Calculated properties

Ga₃Nb₅ in I4/mcm, No. 140, (110) surface plane, terminated by half a plane of Ga, with 2 Nb beneath | r2SCAN meta-GGA | work function φ 4.23 eV
MgRh3Al2 in P4/mmm, (001) surface, ending in Rh over Al | r2SCAN meta-GGA | work function φ 4.09 eV
Zn₄O₃S in I4̄2m, No. 121, (110) surface plane, Zn-terminated, with 2 O beneath, from the bulk band edges | r2SCAN meta-GGA | electron affinity χ 4.38 eV
Au₂CaGeSe₄ in I222, No. 23 | r2SCAN+rVV10 | layer height h from lowest to highest nucleus 3.06 angstrom | d_interlayer (bulk) 4.39 angstrom | shortest interlayer contact 3.31 angstrom